Computed values

We ran r²SCAN on an In atom (bonded to 6 O; 2.94 Å from the defect) at interstitial H (charge +1; as a hydroxyl; nearest metals In at 2.9 Å, In at 2.9 Å, In at 2.9 Å, In at 3.1 Å and In at 3.1 Å) in non-crystalline In2O3 (remark: such values missed their lab check, which had only other elements; a learned potential made the glass) and found that its C_Q(¹¹⁵In) is -247 MHz and its η (EFG) is 0.19.
When an In atom (bonded to 6 O at 2.07 to 2.32 Å) in amorphous In-Ga-Zn-O (In:Ga:Zn = 5:1:3) (defect-free, melt-quenched sample 1) is calculated with HSE06 on r2SCAN geometries (remark: such values missed their lab check, which had only other elements; a learned potential made the glass; the sign means little, as η is near 1), the C_Q(¹¹⁵In) is -234 MHz.
When an In atom (bonded to 4 O and 1 H; to 6 O without the defect; 2.17 Å from the defect) at an O vacancy holding two H (charge 0; as two H on metals; the missing O was bonded to 2 In and 1 Ga; nearest metals Ga at 1.9 Å, In at 2.3 Å, In at 2.3 Å, In at 3.5 Å and Zn at 4.0 Å) in amorphous InGaZnO4 of low density (4.75 g/cm³) is calculated with LAK on r2SCAN geometries (remark: such values missed their lab check, which had only other elements; a learned potential made the glass), the C_Q(¹¹⁵In) is 475 MHz.
We ran HSE06 on r2SCAN geometries on an In atom (neighbours O at 2.05, 2.07, 2.09 and 2.10 Å; nearest metal Zn at 3.12 Å; 2.29 Å from the defect) at an O vacancy (charge +2; the missing O was bonded to 2 In and 2 Zn; nearest metals Zn at 2.1 Å, In at 2.3 Å, In at 2.5 Å, Zn at 3.0 Å and Zn at 3.1 Å) in amorphous In-Zn oxide (In:Zn = 1:1) (remark: such values missed their lab check, which had only other elements; a learned potential made the glass) and found that its C_Q(¹¹⁵In) is 252 MHz and its η (EFG) is 0.62.
When an In atom (bonded to 6 O; to 5 O without the defect; 2.82 Å from the defect) at interstitial H (charge -1; as a hydroxyl; nearest metals Zn at 2.4 Å, Zn at 2.4 Å, Zn at 2.5 Å, In at 2.8 Å and In at 2.9 Å) in amorphous In-Ga-Zn-O (In:Ga:Zn = 3:1:2) is calculated with r²SCAN (remark: such values missed their lab check, which had only other elements; a learned potential made the glass; metals trap two of the electrons, and in HSE06 such forms are almost never as stable as charge +1), the C_Q(¹¹⁵In) is 218 MHz and the η (EFG) is 0.70.
We ran r²SCAN on an In atom (bonded to 6 O; 3.14 Å from the defect) at interstitial H (charge +1; as a hydroxyl; nearest metals Ga at 2.3 Å, In at 2.6 Å, In at 2.8 Å, In at 3.0 Å and In at 3.0 Å) in In-Ga-O in the amorphous phase (In:Ga at. ratio 3:1) (remark: such values missed their lab check, which had only other elements; a learned potential made the glass) and found that its C_Q(¹¹⁵In) is 258 MHz and its η (EFG) is 0.38.
When an In atom (bonded to 5 O at 2.09 to 2.21 Å) in amorphous In-Ga-Zn-O (In:Ga:Zn = 4:1:1) (defect-free, melt-quenched sample 1) is calculated with r2SCAN with semicore states (remark: such values missed their lab check, which had only other elements; a learned potential made the glass), the C_Q(¹¹⁵In) is 136 MHz.
When an In atom (bonded to 5 O; 2.18 Å from the defect) at an O vacancy (charge +2; the missing O was bonded to 1 In and 3 Zn; nearest metals Zn at 2.1 Å, In at 2.2 Å, Zn at 2.3 Å, Zn at 2.4 Å and In at 3.4 Å) in In-Zn-O in the amorphous phase (In:Zn at. ratio 1:3) is calculated with r²SCAN (remark: such values missed their lab check, which had only other elements; a learned potential made the glass; includes a lasting rearrangement of the glass), the C_Q(¹¹⁵In) is 223 MHz and the η (EFG) is 0.51.
We ran HSE06 on r2SCAN geometries on an In atom (bonded to 5 O; 2.58 Å from the defect) at an O vacancy holding two H (charge +2; as one H on metal and a hydroxyl; the missing O was bonded to 4 In; nearest metals In at 2.0 Å, In at 2.3 Å, In at 2.4 Å, In at 2.7 Å and In at 3.6 Å) in amorphous In-Ga-Zn-O (In:Ga:Zn = 2:1:1) (remark: such values missed their lab check, which had only other elements; a learned potential made the glass) and found that its C_Q(¹¹⁵In) is 79 MHz.
When an In atom (bonded to 5 O; 2.50 Å from the defect) at an O vacancy (charge 0; the missing O was bonded to 3 In; nearest metals In at 1.3 Å, In at 1.9 Å, In at 2.5 Å, In at 3.6 Å and In at 3.6 Å) in amorphous In-Ga-Zn-O (In:Ga:Zn = 10:1:1) is calculated with HSE06 on r2SCAN geometries (remark: such values missed their lab check, which had only other elements; a learned potential made the glass; includes a lasting rearrangement of the glass), the C_Q(¹¹⁵In) is -373 MHz.
When an In atom (bonded to 5 O; to 6 O without the defect; 2.33 Å from the defect) at an O vacancy (charge 0; the missing O was bonded to 1 In and 2 Ga; nearest metals Ga at 1.5 Å, Ga at 1.6 Å, In at 2.3 Å, In at 3.5 Å and Ga at 3.6 Å) in In-Ga-O in the amorphous phase (In:Ga at. ratio 1:1) is calculated with LAK on r2SCAN geometries (remark: such values missed their lab check, which had only other elements; a learned potential made the glass; includes a lasting rearrangement of the glass), the C_Q(¹¹⁵In) is 314 MHz.